According to RPBE on rescaled r2SCAN geometries, a freestanding 0.62-nm-thick (110)-oriented thin film of CoSi (P2₁3) (12 atomic planes, Si termination top and bottom (cut 0.58 Å above the next Co/Si plane), top face with an ordered O layer of 3.7 nm⁻², 300 K, I ∥ [001]) (remark: not checked against measurements; functionals differ widely on its moments) has a width-normalized ballistic conductance at ΔEF = -0.2 eV of 1.43 G₀/nm, a width-normalized ballistic conductance at ΔEF = -0.1 eV of 2.05 G₀/nm, a width-normalized ballistic conductance at ΔEF = +0.1 eV of 2.59 G₀/nm and a width-normalized ballistic conductance at ΔEF = +0.2 eV of 2.60 G₀/nm.
At the RPBE on rescaled r2SCAN geometries level, a free-standing 1.24 nm thick (111) film of TiSi2 (Fddd) (with a the shortest axis and c the longest, 20 atomic layers, both faces Si-terminated and cut 0.28 Å above the next Si layer, with 4.4 O atoms/nm² adsorbed in an ordered layer on the top face, 300 K, current along [10-1]) (remark: not checked against measurements; partly reconstructed from the ideal cut) shows a width-normalized ballistic conductance at ΔEF = -0.2 eV of 6.88 G₀/nm, a width-normalized ballistic conductance at ΔEF = -0.1 eV of 6.20 G₀/nm, a width-normalized ballistic conductance at ΔEF = +0.1 eV of 5.19 G₀/nm and a width-normalized ballistic conductance at ΔEF = +0.2 eV of 4.61 G₀/nm.
According to r2SCAN meta-GGA, a freestanding 0.66-nm-thick (101)-oriented thin film of Pt₂Si (I4/mmm) ([11̄1̄] transport at 300 K, 6 atomic layers, two Pt-terminated surfaces with an as-cut outer Pt–Si interlayer distance of 0.82 Å) (remark: not checked against measurements) has a Sharvin conductance per unit width of 4.18 G₀/nm, a ballistic conductance per unit cross-sectional area of 0.492 ×10¹⁵ S/m², a ballistic conductance per unit area normalised by its bulk value of 0.612 and a relative conductivity σ/σ_bulk (constant-τ approximation, same τ for both) of 0.544.
According to r2SCAN meta-GGA, a freestanding 1.32-nm-thick (100)-oriented thin film of TaN (Fm3̄m) (6-monolayer film, J ∥ [011], 300 K) (remark: not checked against measurements) has a width-normalized ballistic conductance at ΔEF = -0.2 eV of 20.9 G₀/nm, a width-normalized ballistic conductance at ΔEF = -0.1 eV of 21.2 G₀/nm, a width-normalized ballistic conductance at ΔEF = +0.1 eV of 20.4 G₀/nm and a width-normalized ballistic conductance at ΔEF = +0.2 eV of 20.2 G₀/nm.
According to PBEsol + non-self-consistent spin-orbit coupling on rescaled r2SCAN geometries, a freestanding 1.09-nm-thick (112)-oriented thin film of NbP (I4₁md) (10 atomic layers thick, different top and bottom surfaces, ordered adsorption of O (3.4 atoms/nm²) on the Nb-terminated top only, conduction along [11̄0] at 300 K) (remark: not checked against measurements) has a width-normalized ballistic conductance at ΔEF = -0.2 eV of 1.66 G₀/nm, a width-normalized ballistic conductance at ΔEF = -0.1 eV of 1.80 G₀/nm, a width-normalized ballistic conductance at ΔEF = +0.1 eV of 2.21 G₀/nm and a width-normalized ballistic conductance at ΔEF = +0.2 eV of 3.26 G₀/nm.
At the r2SCAN meta-GGA level, a free-standing 1.16 nm thick (0001) film of Ti (P63/mmc) (5 atomic layers, 300 K, current along [11-20]) (remark: not checked against measurements; magnetic here, unlike the bulk, perhaps spuriously; functionals differ widely on its moments) shows a Sharvin conductance per unit width of 7.61 G₀/nm, a ballistic conductance per unit cross-sectional area of 0.509 ×10¹⁵ S/m², a ballistic conductance per unit area normalised by its bulk value of 0.831, a relative conductivity σ/σ_bulk (constant-τ approximation, same τ for both) of 0.739 and a percentage of ballistic conductance from the spin channel that dominates transport of 50 %.
According to RPBE on rescaled r2SCAN geometries, a freestanding 1.24-nm-thick (111)-oriented thin film of Cu (Fm3̄m) (6 layers of atoms, upper face decorated with ordered chlorine adatoms (9 nm⁻²), J ∥ [12̄1], T = 300 K) (remark: not checked against measurements; the adsorbed atoms are so close that they probably repel and overlap) has a Sharvin conductance per unit width of 17.2 G₀/nm, a ballistic conductance per unit cross-sectional area of 1.05 ×10¹⁵ S/m², a ballistic conductance per unit area normalised by its bulk value of 0.975, a relative conductivity σ/σ_bulk (constant-τ approximation, same τ for both) of 0.839 and a fraction of the adsorbate-free film's ballistic conductance along the same lattice direction of 0.981.